{"compound": "delafossite YCuO2", "space_group": "R-3m", "method": "TASK", "theoretical difference between the minimum direct gap and the fundamental gap with the TASK functional [eV]": 0.08}
{"compound": "Ca₂Mg₆SnP₆", "space_group": "R-3", "method": "TASK", "theoretical difference between the minimum direct gap and the fundamental gap with the TASK functional [eV]": 0.21}
{"compound": "GaAlSi₂As₂", "space_group": "P6₃mc", "method": "TASK", "theoretical difference between the minimum direct gap and the fundamental gap with the TASK functional [eV]": 0.12}
{"compound": "Li₂HfAs₂", "space_group": "P-3m1", "method": "TASK", "theoretical difference between the minimum direct gap and the fundamental gap with the TASK functional [eV]": 0.98}
{"compound": "KInOS", "space_group": "I212121", "method": "TASK", "theoretical difference between the minimum direct gap and the fundamental gap with the TASK functional [eV]": 0.00}
{"compound": "BeAlAsTe", "space_group": "R3m", "method": "TASK", "theoretical difference between the minimum direct gap and the fundamental gap with the TASK functional [eV]": 0.73}
{"compound": "B1 BaTe", "method": "TASK", "theoretical difference between the minimum direct gap and the fundamental gap with the TASK functional [eV]": 0.35}
{"compound": "HfTi₃Sn₆O₂₀", "space_group": "Cmmm", "method": "TASK", "theoretical difference between the minimum direct gap and the fundamental gap with the TASK functional [eV]": 0.00}
{"compound": "La₃Ti₂Ge₂Si₂N₁₁", "space_group": "Pba2", "method": "TASK", "theoretical difference between the minimum direct gap and the fundamental gap with the TASK functional [eV]": 0.19}
{"compound": "Be₂GeSiN₄", "space_group": "I-4", "method": "TASK", "theoretical difference between the minimum direct gap and the fundamental gap with the TASK functional [eV]": 0.13}
{"compound": "GeIrS", "space_group": "P2₁/c", "method": "TASK", "theoretical difference between the minimum direct gap and the fundamental gap with the TASK functional [eV]": 0.82}
{"compound": "AgGa2SbS2", "space_group": "Cmc21", "method": "TASK", "theoretical difference between the minimum direct gap and the fundamental gap with the TASK functional [eV]": 0.00}
{"compound": "CsInGe₂Br₆", "space_group": "R3", "method": "TASK", "theoretical difference between the minimum direct gap and the fundamental gap with the TASK functional [eV]": 0.00}
{"compound": "MgZn2O3", "space_group": "Immm", "method": "TASK", "theoretical difference between the minimum direct gap and the fundamental gap with the TASK functional [eV]": 0.69}
{"compound": "SiP", "space_group": "P6₃/mmc", "method": "TASK", "theoretical difference between the minimum direct gap and the fundamental gap with the TASK functional [eV]": 1.35}
{"compound": "InSiPSe", "space_group": "P63mc", "method": "TASK", "theoretical difference between the minimum direct gap and the fundamental gap with the TASK functional [eV]": 0.70}
{"compound": "Ba₂SiP₄", "space_group": "I-42d", "method": "TASK", "theoretical difference between the minimum direct gap and the fundamental gap with the TASK functional [eV]": 0.25}
{"compound": "NaMgP", "space_group": "P6₃mc", "method": "TASK", "theoretical difference between the minimum direct gap and the fundamental gap with the TASK functional [eV]": 0.42}
{"compound": "Mg2SnAs2", "space_group": "P-3m1", "method": "TASK", "theoretical difference between the minimum direct gap and the fundamental gap with the TASK functional [eV]": 0.00}
{"compound": "AgNbO₃", "space_group": "R3c", "method": "TASK", "theoretical difference between the minimum direct gap and the fundamental gap with the TASK functional [eV]": 0.08}
{"compound": "ZrOsTe", "space_group": "F-43m", "method": "TASK", "theoretical difference between the minimum direct gap and the fundamental gap with the TASK functional [eV]": 0.18}
{"compound": "GaAl₂As₃", "space_group": "P6₃mc", "method": "TASK", "theoretical difference between the minimum direct gap and the fundamental gap with the TASK functional [eV]": 0.00}
{"compound": "Ba₂Sn₄Te₅S", "space_group": "P-3m1", "method": "TASK", "theoretical difference between the minimum direct gap and the fundamental gap with the TASK functional [eV]": 0.00}
{"compound": "MgZn4O5", "space_group": "Imm2", "method": "TASK", "theoretical difference between the minimum direct gap and the fundamental gap with the TASK functional [eV]": 0.00}